First-principles data

- Co1 Fe4 Ga2 in R-3m, (0001) face: RPBE N adsorption energy (RPBE) 0.16 eV
- CaIn2 in P63/mmc, (10-12) surface, slab: large: RPBE N adsorption energy (RPBE) 0.62 eV